amorphous Ga-Zn mixed oxide with a molar Ga-to-Zn ratio of 5:1, O atom (bonded to 2 Ga and 1 Zn at 1.81 to 2.03 Å), defect-free, quenched sample 6 | r²SCAN (remark: such values missed their lab check; a learned potential made the glass; the sign means little, as η is near 1) | nuclear quadrupole coupling constant C_Q of ¹⁷O -5.01 MHz | η (EFG) 0.90
P out-diffusion at the Si-terminated tetragonal WSi2(112) surface, 1.2 P atoms/nm², from its most stable site up to 2.15 Å deep to that on the surface | BEEF-vdW on rescaled rev-vdW-DF2 geometries (remark: not checked against measurements; a host atom moved far off its site; metastable, as a structure with a displaced host atom lies over 1 eV lower; the saddle leads to a state with a displaced host atom; not the effective barrier, as the route passes a lower minimum that would trap the atom) | ETS − EIS without zero-point energy 0.15 eV
subsurface interstitial B under the TiN(100) surface, 1.4 B atoms/nm², most stable site 2.15 to 4.3 Å deep | rev-vdW-DF2 (remark: this method missed its lab check on pure metals) | absorption energy of B relative to BH3(g) − 3/2 H2(g) (negative = exothermic) 4.04 eV | relative energy (on-surface boron taken as zero) 3.40 eV
surface reaction CHCHCCHCCH(ads) + O(ads) → CHCCHCCHC(ads) + OH(ads) on Rh(100) | harmonic transition-state theory on r²SCAN+rVV10//rev-vdW-DF2 (remark: the same calculation in rev-vdW-DF2 missed its lab check on barriers) | log10 of the forward rate constant in site⁻¹ s⁻¹ at 200 °C and unit coverages -0.1 | log10 of the forward rate constant in site⁻¹ s⁻¹ at 300 °C and unit coverages 2.1 | log10 of the forward rate constant in site⁻¹ s⁻¹ at 400 °C and unit coverages 3.6 | log₁₀(k_−1/s⁻¹), reverse step, per site with θ = 1 for each reacting adsorbate, T = 300 °C 2.0
H interstitial near the o-HfO2(100)/a-SiO2 interface, 2.8 Å into the amorphous SiO2 from interface 2, bonded to 1 O at charge +1, bonded to 1 Hf + 1 Si at charge -1 | HISS (remark: one site in one model; shallow levels aren't counted; its depth differs with its charge) | stable charge state (EF at VBM of orthorhombic HfO2) 1 e | lowest-formation-energy charge state at the CBM of orthorhombic HfO2 -1 e
(110)-oriented Si slab with one Si-H bond per top atom, to which 4.8 HCl per nm² is then added, recoil ejection of Cl from the surface, kick along the outward normal to the Cl atom, which has 1 Cl-Si bond to the surface and is outermost, 1.25 nm² cell at 0 K | r²SCAN+rVV10 on r²SCAN geometries (remark: the same calculation in r2SCAN missed its lab check on differences between elements' cohesive energies) | energy to remove a neutral Cl atom to infinity without relaxation 4.58 eV
V2N (space group P-31m), Cr hopping between interstitial positions | r²SCAN | net Bader charge of the Cr atom in the transition state -0.15 e | transition-state chromium magnetic moment 0 Bohr magnetons | relaxation volume ΔV_rel at the transition state 13.1 Å³ | shortest Cr-V interatomic distance at the saddle point 2.03 Å | shortest Cr-N interatomic distance at the saddle point 2.06 Å
second transition state of Ti-O bond cleavage in the TiO2 cluster model Ti(OH)2F-OTi(OH)3 by H2O2 in aqueous solution, the O-O bond of H2O2 retained, 3 further explicit waters, etchant at 1 mol/L, a path on which the metal first binds the new group; at this point: H transfer | B3LYP-D4/C-PCM | imaginary frequency (absolute value) 330 cm^-1